Computed values

| Compound | Space group | System | Theory | Remark | Result |
|---|---|---|---|---|---|
| Mg2Ir2Ga3 | C2/m, No. 12 | -2.4% biaxial strain in the (001) plane | LDA | - | density of states within about 0.2 eV of the Fermi level 0.339 states/eV per atom |
| Co3Ag7 | C2/m, No. 12 | - | EAM (force field) | without LO-TO splitting | top optical phonon 208 cm⁻¹ |